First-principles data

strontium disilicide(001) surface in P4₃32 (8.1 Å slab) was studied in PBEsol, where its E_vac − EF equals 3.6 eV. Within PBEsol, ordered CuTe₀.₅Se₀.₅(11-20) surface in P-6m2 (4.1 Å slab) is found to have an E_vac − EF of 4.9 eV. The (001) surface of TaAg in P4/nmm (6.0 Å film) was studied in PBEsol, where its E_vac − EF equals 4.8 eV. tin carbide(001) surface in Pnnm (5.3 Å slab) was studied in PBE, where its E_vac − EF equals 4.4 eV. Ga2 In1 Mn3 Ni6(10-10) surface in P-3m1 (10.8 Å slab) was studied in PBE, where its E_vac − EF equals 4.3 eV. Mo1 Si6 W2(001) surface in C222 (6.6 Å slab) was studied in PBE, where its E_vac − EF equals 4.4 eV. Hf1 N3 Zr2(010) surface in Immm (9.1 Å slab) was studied in r2SCAN, where its E_vac − EF equals 1.9 eV. A Nb-for-Mo substitution in a sheet of molybdenum disulfide (1 of 12 replaced) was studied in PBE, where its E_vac − EF equals 5.9 eV. Within WC, O4 Ru1 Ti1(100) surface in Cmmm (12.9 Å slab) is found to have an E_vac − EF of 5.8 eV. ordered W₀.₅Mo₀.₅Si₂(010) surface in P2₁/m (9.0 Å slab) was studied in PBE, where its E_vac − EF equals 4.1 eV. Within LDA, As2 Co1 Ni1 Si2(11-20) surface in R3m (4.1 Å slab) is found to have an E_vac − EF of 4.9 eV. Within PBEsol, ordered TiGe₀.₅Si₁.₅(100) surface in C2 (6.3 Å slab) is found to have an E_vac − EF of 4.3 eV.